Computed values

HfLiSe2 (P-3m1)
functional: AM05+SOC
density of states within about 0.4 eV of the Fermi level: 0.375 states/eV per atom

As3SSc2Y2 (Cmmm)
functional: DFT-LDA
density of states within about 0.4 eV of the Fermi level: 0.277 states/eV per atom